H in a subsurface interstitial site of TiN(100), least strongly bound atom of the H adlayer (9.8 nm⁻², 7 per cell), lowest-energy site at a depth of 2.15 to 4.3 Å, other adatoms remaining on the surface by rev-vdW-DF2 => Δr_max of the host atoms (due to all H in the cell) 0.24 angstrom, energy needed to deform the host lattice to accommodate all H atoms in the cell 1.29 eV
TS for inward diffusion of B at Si-terminated PtSi(011), b shortest, c longest axis, 1.3 B atoms/nm², between the most stable site up to 2.37 Å below the surface and the most stable one 2.37–4.73 Å below by rev-vdW-DF2 => greatest distance moved by a host atom 0.72 angstrom, energy penalty for host lattice deformation 2.16 eV
S(ads) on the Cu (100) facet, sulfur in the energetically favored site, area density 1.7 nm⁻² by rev-vdW-DF2 => greatest distance moved by a host atom 0.10 angstrom, energy penalty for host lattice deformation 0.10 eV
O absorbed interstitially just beneath the RhAl(110) surface with Al/Rh termination, 1.3 O/nm², most stable site at a depth of 2.15–4.3 Å by rev-vdW-DF2 => greatest distance moved by a host atom 0.54 angstrom, energy penalty for host lattice deformation 1.78 eV
interstitial Cl beneath the Al-terminated (110) surface of γ-TiAl, indices of the four-atom cell, 1.5 Cl atoms/nm², most stable site 2.15 to 5 Å deep by rev-vdW-DF2 (remark: metastable, as a structure with a displaced host atom lies lower) => greatest distance moved by a host atom 0.81 angstrom, energy penalty for host lattice deformation 2.82 eV
saddle-point configuration for an inward B hop at the W(100) surface, B coverage 1.2 atoms/nm², between the most stable subsurface sites at depths of up to 2.15 Å and 2.15–4.3 Å by rev-vdW-DF2 => greatest distance moved by a host atom 0.42 angstrom, energy penalty for host lattice deformation 2.63 eV
adatom of sulfur on the IrSi(011) surface terminated by silicon atoms, axis convention b < a < c, θ(S) = 1.3 nm⁻², most favourable site by rev-vdW-DF2 => greatest distance moved by a host atom 0.34 angstrom, energy penalty for host lattice deformation 0.40 eV
subsurface interstitial F under the N-terminated ε-TaN(10-11) surface, 1.2 F atoms/nm², lowest-energy site within 2.15 Å below the surface by rev-vdW-DF2 (remark: metastable, as a structure with a displaced host atom lies lower) => greatest distance moved by a host atom 0.24 angstrom, energy penalty for host lattice deformation 0.89 eV
atomic F on the Mo(111) surface, the most weakly bound atom of an adsorbed layer of 9.7 F atoms/nm² (5 per cell), with the others left on the surface, most stable site by rev-vdW-DF2 => Δr_max of the host atoms (due to all F in the cell) 0.15 angstrom, energy needed to deform the host lattice to accommodate all F atoms in the cell 0.50 eV
saddle-point configuration for an inward O hop at the Pd(111) surface, Γ_O = 5.0 nm⁻² (3 atoms per cell), only the most weakly bound adatom displaced, between the most stable site 0–2.15 Å deep and the most stable site 2.15–4.3 Å deep by rev-vdW-DF2 => Δr_max of the host atoms (due to all O in the cell) 0.30 angstrom, energy needed to deform the host lattice to accommodate all O atoms in the cell 1.63 eV
transition state for diffusion of F into the Si-terminated hexagonal MoSi2(10-11) surface, θ_F = 5.6 nm⁻² (4 atoms/cell), least-bound adatom between its lowest on-surface minimum and its lowest subsurface minimum at depth ≤ 2.15 Å, rest of the adlayer still adsorbed by rev-vdW-DF2 (remark: the saddle leads to a state with another adatom moved) => Δr_max of the host atoms (due to all F in the cell) 0.89 angstrom, energy needed to deform the host lattice to accommodate all F atoms in the cell 3.44 eV
atomic oxygen incorporated interstitially just below the (10-11)-oriented Ru surface, 1.5 O atoms/nm², lowest-energy site within 2.15 Å below the surface by rev-vdW-DF2 => greatest distance moved by a host atom 0.56 angstrom, energy penalty for host lattice deformation 1.99 eV